Computed values

DFT-r2SCAN predicts that triclinic SnZnCu2Se2Te2 (P1) (P1 ordering, 50% unlike pairs) has a computed E_gap of 0.0 eV.
DFT-HSE06 gives tetragonal Cu2Ni5Ti (I4/mmm) (+1.6% equibiaxial strain in (001)) a computed E_gap of 0.0 eV.
EV93 gives trigonal ordered WSe1.2Te0.8 (P-3m1) (constrained to the Pt5Se6Te4 lattice) a computed E_gap of 0.0 eV.
WC predicts that cubic In3Na (Pm-3m) has a computed E_gap of 0.0 eV.
WC gives rhombohedral Zn3Mg2S2Te3 (R3m) (under uniaxial strain of -3% in the [1-100] direction, other dimensions fixed) a computed E_gap of 0.7 eV.
HSE12s gives rhombohedral In2Hf2C (R-3m) (-1.5% equibiaxial strain in (0001)) a computed E_gap of 0.0 eV.
DFT-HSE06 gives Hf3Co2Pt2Si5 (Pmm2) a computed E_gap of 0.0 eV.
DFT-HSE06 gives hexagonal Ag2Nb (P6/mmm) (+1.12% shear deformation between [0001] and [1-100]) a computed E_gap of 0.0 eV.
r²SCAN+SOC predicts that Sc5Ag4Al (P4/mmm) (+1.5% biaxial strain in the (100) plane) has a computed E_gap of 0.0 eV.
mBEEF gives inverse perovskite InTi3N (-1.2% equibiaxial strain in (111)) a computed E_gap of 0.0 eV.
DFT-HSE06 gives tetragonal InPt2 (I4/mmm) (under 15 GPa) a computed E_gap of 0.0 eV.
DFT-HSE06 gives cubic BiRuBa2O6 (Fm-3m) (remark: not the ground state) a computed E_gap of 1.3 eV.
DFT-PBEsol predicts that tetragonal GaBSi4P2 (I-4) has a computed E_gap of 0.2 eV.
DFT-HSE06 predicts that orthorhombic ZnHgCd2Se4 (Ima2) has a computed E_gap of 1.1 eV.
DFT-HSE06 predicts that monoclinic VIn2F6 (C2/m) ((110)-layered antiferromagnetic order) has a computed E_gap of 0.5 eV.
DFT-r2SCAN predicts that orthorhombic Pt6MnLi5 (Immm) (NSP calculation) has a computed E_gap of 0.0 eV.
DFT-HSE06 gives chalcopyrite SnCdP2 (I-42d) (+3% equibiaxial strain in (001)) a computed E_gap of 1.0 eV. In experiments on unstrained SnCdP2 (I-42d), the band gap is 1.2 eV.
DFT-HSE06 gives tetragonal ZnCo2Lu3 (P4/mmm) a computed E_gap of 0.0 eV.
DFT (LDA) gives rhombohedral NbLiN2 (R-3m) a computed E_gap of 1.0 eV.
DFT-PBEsol predicts that monoclinic Ca2N2S (C2/c) (under 2 GPa) has a computed E_gap of 0.0 eV.
DFT-HSE06 gives tetragonal MnS (P42/mnm) (under 5 GPa) a computed E_gap of 2.6 eV.
DFT-r2SCAN predicts that orthorhombic PbMgNaCs (Ama2) has a computed E_gap of 0.0 eV.
HSE06+D3(BJ) gives trigonal Ge3S2Se2Te2 (P3m1) a computed E_gap of 0.0 eV.
DFT-HSE06 predicts that cubic HgBe3S4 (P-43m) has a computed E_gap of 3.4 eV.